Calculated properties

tetragonal Ba2Mn2O5 (space group I41/amd, #141) by DFT (r2SCAN) → E_form -2.48 eV/atom
hexagonal LiCr3N4 (space group P63/mmc, #194) by DFT (r2SCAN) → crystal density 5.70 g/cc, energy above the convex hull of competing phases 221 meV atom⁻¹, cohesive energy 4.47 eV/atom, density of states at the Fermi energy 0.28 per eV per atom